First-principles data

| Formula | Space group | Functional | Formation energy [eV/atom] |
|---|---|---|---|
| SrCuSF | P4/nmm | r2SCAN | -2.32 |